DFT results

H3PO4-mediated Ga–N bond scission in aqueous [Ga(OH)3–NH2]⁻ (cluster model for GaN in alkaline media), 3 additional explicit H₂O, etchant at 1 mol L⁻¹, path starting with binding of the new group at the metal center by r2SCAN-D4/SMD//B3LYP-D4 (remark: this method missed its lab check; the metal has fewer neighbors than in many solids, so may react far more easily than its film; the metal may hold too few waters; ωB97M-V's barriers on metals are below measured ones) -> largest free energy barrier at 25 °C measured from the reactants or any preceding minimum 28.8 kJ/mol, log10 k (Eyring, per bond, k in s⁻¹, 25 °C, 1 M etchant) 7.7